Calculated properties

- hexagonal MoSn2 [P6_222], structure optimized with r2SCAN: LAK specific Sharvin conductance, (0001) plane 0.115 ×10¹⁵ S/m², specific Sharvin conductance, (10-10) plane 0.293 ×10¹⁵ S/m², specific Sharvin conductance, (11-20) plane 0.295 ×10¹⁵ S/m², specific Sharvin conductance, (10-11) plane 0.283 ×10¹⁵ S/m²